DFT results

r2SCAN+rVV10 gives PrCsS$_{2}$ (#166) a B/G of 1.73, a compressional wave velocity of 4.14 km/s, a shear wave velocity of 2.36 km/s, a Debye-averaged speed of sound of 2.63 km/s, a Debye temperature θ$_{D}$ of 248 K and a minimum phonon thermal conductivity of 0.50 W/mK.